Computed values

When Ag2MnF6 (space group P4_2/mnm) is calculated with PBE, the density ρ is 4.58 g/cm³ and the E_coh is 3.58 eV/atom.

When V3B4C (space group P6_3/mmc) is calculated with r2SCAN, the density ρ is 5.36 g/cm³, the decomposition energy (negative if stable) is 76 meV atom⁻¹, the E_coh is 6.49 eV/atom and the N(EF) is 0.43 per eV per atom.

When NaMgSb (space group P4/nmm) is calculated with r2SCAN+rVV10, the density ρ is 3.46 g/cm³, the decomposition energy (negative if stable) is -121 meV atom⁻¹ and the E_coh is 2.56 eV/atom.

We ran PBE on potassium nitrate (space group Pmmn) and found that its density ρ is 2.20 g/cm³, its decomposition energy (negative if stable) is 27 meV atom⁻¹ and its E_coh is 4.09 eV/atom. In the lab, KNO3 (Pnma) shows a cohesive energy of 1804.1 kJ/mol, or 3.7396 eV per atom (enthalpy of atomisation at 298 K). In the lab, KNO3 (α, Pnma) shows a density of 2.11 g/cm³ (289 K).

When TaPb7S2 (space group P-3m1) is calculated with r2SCAN+rVV10, the density ρ is 10.53 g/cm³, the decomposition energy (negative if stable) is 17 meV atom⁻¹, the E_coh is 4.01 eV/atom and the N(EF) is 0.41 per eV per atom.

When Sc3Ni4Si4 (space group Immm) is calculated with PBEsol, the density ρ is 5.25 g/cm³ and the N(EF) is 0.49 per eV per atom.

We ran r2SCAN+U on Li2CoTeO6 (space group P1) and found that its density ρ is 4.85 g/cm³ and its decomposition energy (negative if stable) is 28 meV atom⁻¹.

We ran r2SCAN+rVV10 on FePS4 (space group I222) and found that its density ρ is 2.49 g/cm³ and its E_coh is 3.76 eV/atom.

When RbPdF3 (space group Pm-3m) is calculated with PBE, the density ρ is 5.00 g/cm³, the decomposition energy (negative if stable) is 56 meV atom⁻¹ and the E_coh is 3.45 eV/atom. In experiments on RbPdF3 (Pm-3m), the density is 5.2 g/cm³ (cubic perovskite, single crystal, X-ray).

We ran r2SCAN on PrBi7 (space group P4/nmm) and found that its density ρ is 9.48 g/cm³ and its N(EF) is 0.246 per eV per atom.

We ran r2SCAN on HgCd4O5 (space group Cm) and found that its density ρ is 8.81 g/cm³, its decomposition energy (negative if stable) is 17 meV atom⁻¹ and its E_coh is 2.97 eV/atom.

We ran r2SCAN on NaRuO3 (space group R-3) and found that its density ρ is 4.66 g/cm³, its decomposition energy (negative if stable) is -23 meV atom⁻¹ and its E_coh is 4.59 eV/atom.

When CrSO4 (space group C2/c) is calculated with PBE, the density ρ is 3.06 g/cm³, the decomposition energy (negative if stable) is 178 meV atom⁻¹ and the E_coh is 4.63 eV/atom.

We ran r2SCAN+U+rVV10 on CsTlCr2Cl6 (space group Cc) and found that its density ρ is 4.23 g/cm³.

We ran PBE+U on NaFeO2 (space group P41212) and found that its density ρ is 3.19 g/cm³. Experimentally, NaFeO2 (phase not stated) has a density of 4.05 g/cm³.

When hexagonal yttrium oxysulfide is calculated with r2SCAN+rVV10, the density ρ is 4.93 g/cm³ and the E_coh is 7.06 eV/atom. Experiment gives Y2O2S (P-3m1) a density of 4.86 g/cm³ (trigonal, 293 K).

We ran r2SCAN on Cs2MnP2 (space group Ibam) and found that its density ρ is 3.75 g/cm³, its decomposition energy (negative if stable) is 107 meV atom⁻¹, its E_coh is 2.78 eV/atom and its N(EF) is 0.26 per eV per atom.

When PbCl2·2H2O (space group P1) (no spin) is calculated with r2SCAN+rVV10, the density ρ is 3.94 g/cm³ and the E_coh is 3.50 eV/atom.

We ran r2SCAN+rVV10 on KMo4O12 (space group C2/m) (non-spin-polarized) and found that its density ρ is 4.34 g/cm³, its E_coh is 5.63 eV/atom and its N(EF) is 0.06 per eV per atom.

We ran r2SCAN on ordered HfTiSb0.5As0.5 (space group I4mm) and found that its density ρ is 9.62 g/cm³, its decomposition energy (negative if stable) is 26 meV atom⁻¹, its E_coh is 5.35 eV/atom and its N(EF) is 0.51 per eV per atom.

When Li4PtHgGe2 (space group R3m) is calculated with r2SCAN, the density ρ is 7.91 g/cm³, the decomposition energy (negative if stable) is 10 meV atom⁻¹, the E_coh is 3.02 eV/atom and the N(EF) is 0.27 per eV per atom.

When CsRb2Ag3Sb2 (space group R-3m) (non-spin-polarized) is calculated with r2SCAN, the density ρ is 5.18 g/cm³ and the E_coh is 2.42 eV/atom.

When anti-Ruddlesden-Popper Sr4Sb2O is calculated with r2SCAN+rVV10, the density ρ is 4.79 g/cm³, the decomposition energy (negative if stable) is -78 meV atom⁻¹ and the E_coh is 4.16 eV/atom.

We ran r2SCAN+U on ScAlCrTiO6 (space group P1) and found that its density ρ is 4.37 g/cm³.